PBE+D3(BJ) predicts that AlB$_7$P$_8$ (#187) (4.5 GPa) has a volume per atom of 14.5 Å³ per atom.